Computed values

| Compound | Space group | Case | Method | Remark | Result |
|---|---|---|---|---|---|
| La8Sb5Te | I-4 | neutral vacancy on the La sublattice (V_La) (site 1 of 2), 28-atom cell | DFT-r2SCAN | - | D(E) averaged from about 0.4 eV below to about 0.4 eV above EF 0.879 states/eV per atom |
| Cu6Pt | R-3m | - | r2SCAN+SOC | - | D(E) averaged from about 0.4 eV below to about 0.4 eV above EF 0.303 states/eV per atom |
| Al8YCa3 | P3m1 | - | DFT-HSE06 | - | D(E) averaged from about 0.4 eV below to about 0.4 eV above EF 0.437 states/eV per atom |
| Sn4MgSe5 | C2/m | Bi atom occupying a Sn lattice site (Bi_Sn) (site 2 of 2), 1 in 12 | GAM | - | D(E) averaged from about 0.4 eV below to about 0.4 eV above EF 0.194 states/eV per atom |
| InY3La12 | P4/mmm | - | HISS | - | D(E) averaged from about 0.4 eV below to about 0.4 eV above EF 1.144 states/eV per atom |
| ReMoS2Te2 | Imm2 | neutral vacancy on the Mo sublattice (V_Mo), 24-atom cell | LAK | - | D(E) averaged from about 0.4 eV below to about 0.4 eV above EF 0.380 states/eV per atom |
| Au4ScCa3 | P4/mmm | - | DFT-HSE06 | - | D(E) averaged from about 0.4 eV below to about 0.4 eV above EF 0.505 states/eV per atom |
| Nb4BSi | P4/mcc | W substituting for Nb, 1 in 16 | DFT-PBEsol | doubtful: the cells may differ in a second way, such as a distortion that only some of them made, so their differences needn't come from the stated change | D(E) averaged from about 0.4 eV below to about 0.4 eV above EF 0.496 states/eV per atom |
| InNi3 | P6_3/mmc | - | optB88-vdW | - | D(E) averaged from about 0.4 eV below to about 0.4 eV above EF 1.145 states/eV per atom; spin polarization near the Fermi level -19.37 %; largest local spin magnetic moment μ_spin 0.171 Bohr magnetons |
| Ba3ScBi2O9 | P-3m1 | - | DFT-PBEsol | - | D(E) averaged from about 0.4 eV below to about 0.4 eV above EF 0.105 states/eV per atom |
| AgSr4 | R-3m | Pd atom occupying an Ag lattice site (Pd_Ag), 1 in 7 | DFT-r2SCAN | - | D(E) averaged from about 0.4 eV below to about 0.4 eV above EF 0.954 states/eV per atom |
| Heusler SnPd2Ti | - | Ag atom occupying a Pd lattice site (Ag_Pd), 1 in 16 | DFT-HSE06 | - | D(E) averaged from about 0.4 eV below to about 0.4 eV above EF 0.411 states/eV per atom |
| Sr2Ca2Au | C2/m | neutral Au vacancy, 30-atom cell | DFT-r2SCAN | - | D(E) averaged from about 0.4 eV below to about 0.4 eV above EF 1.031 states/eV per atom |
| LiPdH | P4/mmm | - | HISS | - | D(E) averaged from about 0.4 eV below to about 0.4 eV above EF 0.109 states/eV per atom |
| In4PtSr | P2_1/m | neutral native In interstitial (In_i), 24-atom cell | DFT-r2SCAN | - | D(E) averaged from about 0.4 eV below to about 0.4 eV above EF 0.285 states/eV per atom |
| Bi3Eu5 | P6_3/mcm | - | DFT-PBEsol | - | D(E) averaged from about 0.4 eV below to about 0.4 eV above EF 4.036 states/eV per atom; spin polarization near the Fermi level 98.33 %; largest local spin magnetic moment μ_spin 6.990 Bohr magnetons |